Simulation summary

| Formula | System | Functional | Remark | Result |
|---|---|---|---|---|
| aqueous-phase scission of the aluminum–antimony bond in AlCl2(H2O)-SbH2 (a molecular model for AlSb) by HF | plus 3 explicit H2O, etchant conc. 1 M, route beginning with attachment of the incoming group to the metal | ωB97M-V/SMD//B3LYP-D4 | this method missed its lab check; the metal has fewer neighbors than in many solids, so may react far more easily than its film; the metal may hold too few waters; ωB97M-V's barriers on metals are below measured ones | Gibbs energy barrier at 25 °C (largest rise from the reactants or any minimum reached first) 39.6 kJ/mol; log10 of the Eyring rate per bond in s⁻¹ (25 °C, 1 mol/L of etchant) 5.9 |
| aqueous-phase scission of the silicon–oxygen bond in SiF3-OSiH3 (a molecular model for SiO2) by H3PO4 | extra explicit waters: 4, etchant: 1 M, mechanism: associative | PBE0-D3(BJ)/SMD//B3LYP-D4 | this method missed its lab check | Gibbs energy barrier at 25 °C (largest rise from the reactants or any minimum reached first) 46.9 kJ/mol; log10 of the Eyring rate per bond in s⁻¹ (25 °C, 1 mol/L of etchant) 4.6 |
| the aqueous cleavage of the Si-O bond of Si(OH)2-O in the ring Si(OH)2O(SiH2O)2 (a cluster model of strained SiO2) by HF with HCl | 3 further explicit waters, etchant at 1 mol/L, its parts already together, associative path | ωB97M-V/SMD//B3LYP-D4 | this method missed its lab check | Gibbs energy barrier at 25 °C (largest rise from the reactants or any minimum reached first) 58.9 kJ/mol; log10 of the Eyring rate per bond in s⁻¹ (25 °C, 1 mol/L of preassociated etchant) 2.5 |
| aqueous-phase scission of the silicon–oxygen bond in SiF3-OSiH3 (a molecular model for SiO2) by HF | etchant 1 mol dm⁻³, 1 additional explicit solvent water, associative mechanism | ωB97M-V/C-PCM//B3LYP-D4 | this method missed its lab check | Gibbs energy barrier at 25 °C (largest rise from the reactants or any minimum reached first) 82.8 kJ/mol; log10 of the Eyring rate per bond in s⁻¹ (25 °C, 1 mol/L of etchant) -1.7 |
| aqueous-phase hydrolysis of the In-N linkage by water in the InCl2(H2O)-NHIn(OH)2(H2O) cluster representing InN | 3 extra explicit H2O, pure water, hydrolysis reaction | LC-ωPBE-D3(BJ)/SMD//B3LYP-D4 | this method missed its lab check; the metal has fewer neighbors than in many solids, so may react far more easily than its film; the metal may hold too few waters; ωB97M-V's barriers on metals are below measured ones; forms with a further bridge, which can be much lower, were left out | Gibbs energy barrier at 25 °C (largest rise from the reactants or any minimum reached first) 64.9 kJ/mol; log10 of the Eyring rate per bond in s⁻¹ (25 °C, in pure water) 1.4 |
| the aqueous cleavage of the Ti-N bond of TiF3-NHTi(OH)3 (a cluster model of the oxidised surface of a nitride of Ti) by water | 3 further explicit waters, in pure water, hydrolysis | LC-ωPBE-D3(BJ)/SMD//B3LYP-D4 | this method missed its lab check; the metal has fewer neighbors than in many solids, so may react far more easily than its film; the metal may hold too few waters; ωB97M-V's barriers on metals are below measured ones; forms with a further bridge, which can be much lower, were left out | Gibbs energy barrier at 25 °C (largest rise from the reactants or any minimum reached first) 32.9 kJ/mol; log10 of the Eyring rate per bond in s⁻¹ (25 °C, in pure water) 7.0 |
| the aqueous cleavage of the Ge-Ge bond of GeH(OH)2-GeH3 (a cluster model of germanium) by acid hydrolysis with H3O⁺ | 3 further explicit waters, etchant at 1 mol/L, direct path with no adduct | ωB97M-V/C-PCM//B3LYP-D4 | this method missed its lab check; probably too high, as the hydronium must stay beside the bond; ωB97M-V's barriers for Ge and SiGe are far above those from measured etch rates | Gibbs energy barrier at 25 °C (largest rise from the reactants or any minimum reached first) 214.3 kJ/mol; log10 of the Eyring rate per bond in s⁻¹ (25 °C, 1 mol/L of etchant) -24.7 |
| aqueous reaction of HF with SiF3–NHSiH3 (a molecular model of silicon nitride) to cleave the Si–N linkage | 4 added explicit waters, c(etchant) = 1 mol/L, associative path instead of the lowest path located | PBE0-D3(BJ)/SMD//B3LYP-D4 | this method missed its lab check; ωB97M-V's Si-N barriers are far below those from measured etch rates | Gibbs energy barrier at 25 °C (largest rise from the reactants or any minimum reached first) 42.5 kJ/mol |
| aqueous-phase scission of the silicon–oxygen bond in Si(OH)2F-OSi(OH)3 (a molecular model for SiO2) by H3PO4 | explicit solvation +1 H₂O, etchant 1 mol·L⁻¹, associative alternative to the lowest path located | ωB97M-V/SMD//B3LYP-D4 | this method missed its lab check | Gibbs energy barrier at 25 °C (largest rise from the reactants or any minimum reached first) 53.9 kJ/mol |
| HF2⁻ attack on cluster-modeled low-k organosilicate (Si(OH)3-CH3) in water with Si-C bond rupture | extra explicit waters: 6, etchant: 1 M, mechanism: associative | ωB97M-V/SMD//B3LYP-D4 | this method missed its lab check | Gibbs energy barrier at 25 °C (largest rise from the reactants or any minimum reached first) 149.1 kJ/mol; log10 of the Eyring rate per bond in s⁻¹ (25 °C, 1 mol/L of etchant) -13.3; log10 of the second-order Eyring rate constant per bond in L mol⁻¹ s⁻¹ (25 °C, dilute limit) -13.3 |
| oxidation of the Ge–H bond in the SiGe cluster model Ge(SiH3)2(OH)–H by H2O2 in aqueous solution | 1 M etchant, +3 explicit H2O, multi-step oxidation | PBE0-D3(BJ)/SMD//B3LYP-D4 | this method missed its lab check; ωB97M-V's barriers for Ge and SiGe are far above those from measured etch rates | Gibbs energy barrier at 25 °C (largest rise from the reactants or any minimum reached first) 142.4 kJ/mol; log10 of the Eyring rate per bond in s⁻¹ (25 °C, 1 mol/L of etchant) -12.2 |
| aqueous cleavage of the Si-Si bond of SiHF-Si on an edge of a ten-atom silicon cage capped with H, as on a (100) face (a cluster model of silicon), by water (helped by NH3) | extra explicit waters: 3, etchant: 1 M, mechanism: associative | ωB97M-V/C-PCM//B3LYP-D4 | this method missed its lab check | Gibbs energy barrier at 25 °C (largest rise from the reactants or any minimum reached first) 33.5 kJ/mol; log10 of the Eyring rate per bond in s⁻¹ (25 °C, 1 mol/L of etchant) 6.9 |
| the aqueous cleavage of the Si-H bond of SiH(SiH3)F-H (a cluster model of silicon) by water | 3 further explicit waters, in pure water, associative path | DLPNO-CCSD(T)/CBS//B3LYP-D4 plus ωB97M-V/SMD solvation | this method missed its lab check | Gibbs energy barrier at 25 °C (largest rise from the reactants or any minimum reached first) 84.2 kJ/mol; log10 of the Eyring rate per bond in s⁻¹ (25 °C, in pure water) -2.0 |
| the aqueous cleavage of the Si-N bond of Si(NH2)3-NH2 (a cluster model of silicon nitride) by water (helped by H3PO4) | 3 further explicit waters, etchant at 1 mol/L, associative path | DLPNO-CCSD(T)/CBS//B3LYP-D4 plus ωB97M-V/SMD solvation | this method missed its lab check; ωB97M-V's Si-N barriers are far below those from measured etch rates | Gibbs energy barrier at 25 °C (largest rise from the reactants or any minimum reached first) 45.2 kJ/mol; log10 of the Eyring rate per bond in s⁻¹ (25 °C, 1 mol/L of etchant) 4.9 |
| the aqueous cleavage of the Ge-O bond of GeH(SiH3)2-OH (a cluster model of SiGe) by water | 3 further explicit waters, in pure water, associative path | ωB97M-V/C-PCM//B3LYP-D4 | this method missed its lab check | Gibbs energy barrier at 25 °C (largest rise from the reactants or any minimum reached first) 107.5 kJ/mol; log10 of the Eyring rate per bond in s⁻¹ (25 °C, in pure water) -6.0 |
| splitting of the silicon model compound Si(SiH3)2(OH)-SiH3 at the Si-Si bond by the OH⁻ anion in water | no added explicit waters, c(etchant) = 1 mol dm⁻³, via an associative pathway | ωB97M-V/C-PCM//B3LYP-D4 | this method missed its lab check; with so few waters the barrier may be far off | Gibbs energy barrier at 25 °C (largest rise from the reactants or any minimum reached first) 56.3 kJ/mol; log10 of the Eyring rate per bond in s⁻¹ (25 °C, 1 mol/L of etchant) 2.9 |
| edge-site SiHF-Si bond of a Si10 cluster model of H-terminated Si(100), oxidized in water by H2O2 + F⁻ | 3 extra waters included explicitly, relative to the preassociated etchant at 1 M, multistep oxidation path | PBE0-D3(BJ)/SMD//B3LYP-D4 | this method missed its lab check; B3LYP-D4 and ωB97M-V disagree, so the saddle may be misplaced | Gibbs energy barrier at 25 °C (largest rise from the reactants or any minimum reached first, even off the path) 58.0 kJ/mol; log10 of the Eyring rate per bond in s⁻¹ (25 °C, 1 mol/L of preassociated etchant) 2.6 |
| reaction of Si(OH)3-PH2 (a cluster model of phosphorus-doped silicon) with water in aqueous solution that cleaves the Si-P bond | alternative direct route with no adduct rather than the lowest route found, in neat water with 3 additional explicit waters | ωB97M-V/SMD//B3LYP-D4 | this method missed its lab check | Gibbs energy barrier at 25 °C (largest rise from the reactants or any minimum reached first) 112.5 kJ/mol |
| aqueous-phase reaction of Si(OH)3-OH with water that breaks the Si–O bond | associative reaction in pure water with 2 more waters included explicitly | ωB97M-V/C-PCM//B3LYP-D4 | this method missed its lab check | Gibbs energy barrier at 25 °C (largest rise from the reactants or any minimum reached first) 105.4 kJ/mol; log10 of the Eyring rate per bond in s⁻¹ (25 °C, in pure water) -5.7 |
| aqueous-phase Ge–O hydrolysis of Ge(OH)3-OSiH3, a cluster mimicking the oxide on SiGe, with H3O⁺ as the acid | extra explicit waters: 6, etchant: 1 M, mechanism: associative | ωB97M-V/SMD//B3LYP-D4 | this method missed its lab check; probably too high, as the hydronium must stay beside the bond | Gibbs energy barrier at 25 °C (largest rise from the reactants or any minimum reached first) 47.2 kJ/mol; log10 of the Eyring rate per bond in s⁻¹ (25 °C, 1 mol/L of etchant) 4.5; log10 of the second-order Eyring rate constant per bond in L mol⁻¹ s⁻¹ (25 °C, dilute limit) 4.5 |
| aqueous cleavage of the Si-O bond of Si-OH at a corner of the cube Si8O12, whose other corners bear H (a cluster model of SiO2) by water | associative reaction in pure water with 3 more waters included explicitly | LC-ωPBE-D3(BJ)/SMD//B3LYP-D4 | this method missed its lab check | Gibbs energy barrier at 25 °C (largest rise from the reactants or any minimum reached first) 93.1 kJ/mol; log10 of the Eyring rate per bond in s⁻¹ (25 °C, in pure water) -3.5 |
| aqueous-phase oxidation of the Si-Si bond of Si(OH)3-Si(OH)3 (Si cluster model) by HO2⁻ | 1 M etchant, +3 explicit H2O, multi-step oxidation | r2SCAN-D4/SMD//B3LYP-D4 | this method missed its lab check | Gibbs energy barrier at 25 °C (largest rise from the reactants or any minimum reached first) 23.3 kJ/mol; log10 of the Eyring rate per bond in s⁻¹ (25 °C, 1 mol/L of etchant) 8.7 |
| wet-etch step in which aqueous HF2⁻ breaks the Sn-O bond of the SnO2 cluster model SnF3-OSn(OH)3 | plus 3 explicit H2O, etchant conc. 1 M, route beginning with attachment of the incoming group to the metal | ωB97M-V/SMD//B3LYP-D4 | this method missed its lab check; the metal has fewer neighbors than in many solids, so may react far more easily than its film; the metal may hold too few waters; ωB97M-V's barriers on metals are below measured ones; forms with a further bridge, which can be much lower, were left out | Gibbs energy barrier at 25 °C (largest rise from the reactants or any minimum reached first) 81.6 kJ/mol; log10 of the Eyring rate per bond in s⁻¹ (25 °C, 1 mol/L of etchant) -1.5 |
| the aqueous cleavage of the Si-Si bond of Si(OH)3-Si(GeH3)3 (a cluster model of SiGe) by HF | 3 further explicit waters, etchant at 1 mol/L, associative path | r2SCAN-D4/SMD//B3LYP-D4 | this method missed its lab check | Gibbs energy barrier at 25 °C (largest rise from the reactants or any minimum reached first) 54.3 kJ/mol; log10 of the Eyring rate per bond in s⁻¹ (25 °C, 1 mol/L of etchant) 3.3 |